According to r2SCAN meta-GGA, a neutral vacancy on the Au sublattice (site 2 of 6) in Au12AgIn3 (space group Amm2, no. 38) (32-atom cell, μ_i = μ_i(pure element)) has a formation energy of 0.3 eV.
At the DFT (PBEsol) level, a neutral vacancy on the H sublattice (6-fold site) in Cs3CdH5 (space group I4/mcm, no. 140) (36-atom cell, μ_i = μ_i(pure element)) shows a formation energy of 0.9 eV.
According to r2SCAN+rVV10, a neutral vacancy on the Mo sublattice (site 1 of 2) in ZrWMo2S8 (space group P3m1, no. 156) (36-atom cell, μ_i = μ_i(pure element)) (remark: doubtful: the cells may differ in a second way, such as a distortion that only some of them made, so their differences needn't come from the stated change) has a formation energy of 6.1 eV.
At the r2SCAN-L level, a neutral vacancy on the Nb sublattice (site 2 of 3) in Nb10Si7 (space group P-31m, no. 162) (34-atom supercell, Nb-rich conditions) (remark: doubtful: it includes the strain energy of another functional's geometry) shows a formation energy of 2.1 eV.